With HSE06, we obtain for Se-site Sb (Sb_Se) (site 1 of 3) in trigonal Mo2 S1 Se3 [P3m1] (1 in 12) (remark: doubtful) a cell spin magnetic moment of 0.499 Bohr magnetons and a largest atomic spin magnetic moment of 0.085 Bohr magnetons.
Calculations on hexagonal In1 La1 Pt1 [P-62m] with PBEsol yield an E_form of -0.98 eV/atom.
With PBE, we obtain for a (11-20) slab of trigonal C1 Ge1 Si2 [P3m1] (3.5 Å film) an ionization potential (IP) of 4.52 eV.
Calculations on Nb2Si3C5 [Imm2] with LDA (remark: doubtful: it includes the strain energy of another functional's geometry) yield an E_form of 0.17 eV/atom.
Calculations on rhombohedral As3 Ga7 P4 [R3] with PBEsol yield a calculated largest spacing between adjacent energy levels near the Fermi level of 1.197 eV and a calculated occupied-unoccupied gap of 1.197 eV.
Calculations on cubic Al4 As3 P1 [P-43m] with PBEsol+D3(BJ) yield a harmonic mean of the directional hole effective masses of 0.243 mₑ.
Calculations on a (100) slab of tetragonal Hf3 Si2 [P4/mbm] (3.5 Å film) with SevenNet-0 (machine-learned potential) yield a surface energy per unit area of 2.49 J m⁻².
Calculations on rhombohedral As1 Cd1 Hg1 I1 [R3m] with PBE yield a cell volume per atom of 35.3 Å³/atom.
Calculations on a neutral N interstitial in YB6 [Pm-3m] (28-atom cell, Y-rich) with PBEsol yield a ΔEf of 1.05 eV.
Experimentally, undoped MgCl2 (R-3m) has a band gap of 9.2 eV. Calculations on the neutral Cu interstitial (Cu_i) in CdI2-type magnesium chloride (27-atom cell) with vdW-DF-cx yield a calculated largest spacing between adjacent energy levels near the Fermi level of 2.439 eV and a calculated occupied-unoccupied gap of 0.000 eV.
Calculations on a neutral O vacancy in ScAlO3 [R3c] (70-atom cell, from the pure elements) with MACE-MPA-0 (machine-learned potential) yield a ΔEf of 5.45 eV.
Calculations on the (110) surface of rock-salt CaSe [Fm-3m] (8.3 Å film) with PET-MAD-S 1.6 (machine-learned potential) yield a surface energy per unit area of 0.87 J m⁻².
With PBE, we obtain for a (010) slab of monoclinic Cd3 Se4 Te1 Zn2 [Cm] (6.5 Å film) an electron affinity χ of 4.02 eV.
With LDA, we obtain for Sb substituting for Ge (next to 1 Ge, 1 Si and 2 Sn) in Si6Ge3CSn2 [P1] (1 in 12) (remark: doubtful: it includes the strain energy of another functional's geometry) a substitutional energy of 0.67 eV.
With PBEsol, we obtain for a (11-20) slab of rhombohedral Au1 Pd1 [R-3m] (5.6 Å film) a mean NN distance of 2.724 Å, a slab thickness between the outermost nuclei of 4.111 Å and a minimum atomic pair distance r_min of 2.710 Å.
With PBE, we obtain for orthorhombic Nb1 Sc1 Si2 [Pmn21] (remark: doubtful: it includes the strain energy of another functional's geometry) an E_form of -0.74 eV/atom.
Calculations on trigonal Ge1 Si5 Sn2 [P3m1] with PW91 yield a calculated band-gap energy of 0.00 eV.
With LDA, we obtain for Ca2Pd2In [C2/c] a calculated band-gap energy of 0.00 eV.
With PBE, we obtain for a (100) slab of orthorhombic Hf1 Ir1 Si2 [Pmn21] (4.0 Å film) a surface energy per unit area of 1.51 J m⁻².
Calculations on Te substituting for I in Mg2AsI [P3m1] (under -0.75% of biaxial strain in the (0001) plane (on the ordered crystal's own axes), 11.1% Te) with PBEsol yield a lattice parameter a of 4.390 Å, a lattice parameter c of 7.423 Å, a mean distance between the dopant and its 3 nearest neighbours of 2.769 Å and a lattice volume change on a per-atom basis of 0.133 %.
In experiments on MnO2 (β, P42/mnm), the work function is 5.38 eV (pyrolytic, n-type, high vacuum after heat treatment). Calculations on a (100) slab of R-manganese dioxide (18.1 Å film) with LDA (remark: not the ground state) yield an electron work function of 6.83 eV.
With r2SCAN, we obtain for neutral antisite Ge on the Pd sublattice (Ge_Pd) in tetragonal Ge1 Ir1 Pd1 [P4/nmm] (24-atom cell, from the pure elements) (remark: doubtful: the cell's symmetry or starting geometry may have kept it from a lower structure) a ΔEf of -0.11 eV.
With PBEsol, we obtain for the (11-20) surface of In2Al3As5 [R3m] (6.2 Å film) an electron affinity χ of 4.87 eV.
With PBEsol, we obtain for monoclinic Al4 Mo1 Ti1 [C2/m] a cell volume per atom of 15.2 Å³/atom.